DFT results

crystal; space group; case; functional; remark; result
AgAl3; C2/c; on the lattice of CuAl3; r2SCAN+SOC; -; density of states within about 0.2 eV of the Fermi level 0.330 states/eV per atom
ZrHf2SeTe5; P3m1; -; LDA; -; density of states within about 0.2 eV of the Fermi level 0.304 states/eV per atom
intermetallic Y2Al; I4/mcm; -; HSE06; -; density of states within about 0.2 eV of the Fermi level 1.153 states/eV per atom
tantalum titanium niobium silicide (TaTiNb4Si4); P4/m; +1% biaxial strain parallel to (001); LDA (VWN); -; density of states within about 0.2 eV of the Fermi level 0.580 states/eV per atom
Ge8SiC; Imm2; -1.2% biaxial strain parallel to (001); r2SCAN; -; "density of states within about 0.2 eV of the Fermi level 0.049 states/eV per atom; energy relative to the unstrained cell 3.062 meV/atom; mean in-plane stress, positive in tension -2.056 GPa"
Cu2PbSrO2Te2; P3m1; -; HSE06; -; density of states within about 0.2 eV of the Fermi level 0.360 states/eV per atom
intermetallic Rh2CuAl; I4/mmm; keeping the Pt2CuAl lattice; LAK; -; "density of states within about 0.2 eV of the Fermi level 0.937 states/eV per atom; mean Fermi velocity 3.739 10⁵ m/s"
barium iridium oxide (Ba2IrO4); I4/mmm; -1% biaxial strain parallel to (110); HSE12+SOC; -; "density of states within about 0.2 eV of the Fermi level 0.161 states/eV per atom; energy relative to the unstrained cell 2.160 meV/atom; mean in-plane stress, positive in tension -2.349 GPa"
intermetallic Hf5Pt3; P-4m2; +1% [001] uniaxial strain; MS2; -; density of states within about 0.2 eV of the Fermi level 0.723 states/eV per atom
intermetallic WPd3; P63/mmc; keeping the WRh3 lattice; r2SCAN+rVV10; -; density of states within about 0.2 eV of the Fermi level 0.771 states/eV per atom
Nb3B4; Immm; -; MS2; -; density of states within about 0.2 eV of the Fermi level 0.301 states/eV per atom
molybdenum nitride (Mo3N); P-6m2; -; rVV10; -; "density of states within about 0.2 eV of the Fermi level 1.178 states/eV per atom; mean Fermi velocity 2.780 10⁵ m/s"
intermetallic Ti4V; I4/m; -; HSE06; -; density of states within about 0.2 eV of the Fermi level 1.013 states/eV per atom
intermetallic Mo3Rh; Fm-3m; -; BEEF-vdW; -; "density of states within about 0.2 eV of the Fermi level 1.981 states/eV per atom; mean Fermi velocity 2.329 10⁵ m/s"
calcium copper oxide (Ca2CuO3); Immm; (100) in-plane biaxial strain of +2%, no out-of-plane cell relaxation; r2SCAN; -; "density of states within about 0.2 eV of the Fermi level 0.119 states/eV per atom; energy relative to the unstrained cell 11.65 meV/atom; mean in-plane stress, positive in tension 7.158 GPa"
TiCrN; P4/nmm; -; vdW-DF3-opt2; -; density of states within about 0.2 eV of the Fermi level 0.597 states/eV per atom
Heusler GaRu2Ti; -; -; r2SCAN+SOC; -; density of states within about 0.2 eV of the Fermi level 0.821 states/eV per atom
intermetallic La2PtNiZn4; Amm2; -; HSE06; -; density of states within about 0.2 eV of the Fermi level 0.363 states/eV per atom
scandium titanium boride (Sc2TiB6); P6/mmm; -; PBEsol; -; "density of states within about 0.2 eV of the Fermi level 0.268 states/eV per atom; shear modulus (Hill average) 227.3 GPa; Young's modulus (Hill average) 506.9 GPa; elastic constant C11 569.4 GPa; elastic constant C12 50.49 GPa; elastic constant C13 85.65 GPa"
intermetallic LaZr3; P4/mmm; -; vdW-DF-cx; -; "density of states within about 0.2 eV of the Fermi level 1.396 states/eV per atom; mean Fermi velocity 3.577 10⁵ m/s"
intermetallic SrLaZnIn; F-43m; keeping the CaLaZnIn lattice; r2SCAN+SOC; -; "density of states within about 0.2 eV of the Fermi level 0.582 states/eV per atom; mean Fermi velocity 3.450 10⁵ m/s"
Co2CaSiSb; I4mm; +1.2% biaxial strain parallel to (001); PBEsol; -; "density of states within about 0.2 eV of the Fermi level 0.699 states/eV per atom; energy relative to the unstrained cell 2.379 meV/atom; mean in-plane stress, positive in tension 1.780 GPa"
intermetallic WTa; Fd-3m; keeping the WMo lattice; r2SCAN+SOC; -; density of states within about 0.2 eV of the Fermi level 0.671 states/eV per atom
quaternary Heusler SnNiCoMn; -; +0.5% biaxial strain parallel to (001); HSE06; -; "density of states within about 0.2 eV of the Fermi level 0.166 states/eV per atom; spin polarisation near the Fermi level 48.56 %; largest spin moment on one atom 4.128 μB; energy relative to the unstrained cell 0.323 meV/atom; mean in-plane stress, positive in tension 0.803 GPa"
lead germanide (PbGe); P3m1; -; PBEsol; -; density of states within about 0.2 eV of the Fermi level 0.431 states/eV per atom
WRhCu4; F-43m; -; LDA; -; density of states within about 0.2 eV of the Fermi level 0.614 states/eV per atom
scandium germanide (ScGe2); Cmcm; (001) in-plane biaxial strain of +2%, no out-of-plane cell relaxation; mBEEF; doubtful: the cell isn't fully relaxed; "density of states within about 0.2 eV of the Fermi level 0.406 states/eV per atom; energy relative to the unstrained cell 9.557 meV/atom; mean in-plane stress, positive in tension 3.501 GPa"
Mo2GaC MAX phase; P63/mmc; +2% biaxial strain in the (0001) plane; r2SCAN; -; "density of states within about 0.2 eV of the Fermi level 0.541 states/eV per atom; energy relative to the unstrained cell 6.764 meV/atom; mean in-plane stress, positive in tension 4.049 GPa"
gray antimony (Sb); -; -; r2SCAN+SOC; -; density of states within about 0.2 eV of the Fermi level 0.053 states/eV per atom
Ni2Lu2GeSi; P-6m2; -; SG4; -; density of states within about 0.2 eV of the Fermi level 0.539 states/eV per atom
D1a Ni4Mo; -; +1.5% biaxial strain parallel to (001); HISS; -; "density of states within about 0.2 eV of the Fermi level 0.518 states/eV per atom; energy relative to the unstrained cell 3.678 meV/atom; mean in-plane stress, positive in tension 3.549 GPa"
Nb2TiSi2C5; R3m; -; r2SCAN+SOC; -; density of states within about 0.2 eV of the Fermi level 0.369 states/eV per atom